Formula & Symmetry & System & Functional & Surface energy [J/m2] \\
\hline
BiGa$_{2}$S$_{4}$ & P4/nnc & (210)-oriented surface & r²SCAN & 0.33 \\